Formula	Space group	Functional	Remark	Result
Li3MoO3Cl3	R3	PBEsol	doubtful	hole effective mass (harmonic mean over directions) 0.941 m_e
RbTlSc2Se4 (rubidium thallium scandium selenide)	#187	GAM	-	lowest optical phonon frequency at Γ (imaginary shown as negative) 30.40 cm^-1; mean clamped-ion dielectric constant 7.527; zero-frequency electronic refractive index (directional average) 2.744
BaSnHf2O6 (barium tin hafnium oxide)	#25	r2SCAN	-	electron band mass 0.90 m_e
K4Ta3NbO12 (potassium tantalum niobium oxide)	#229	PBEsol	-	calculated band gap 1.92 eV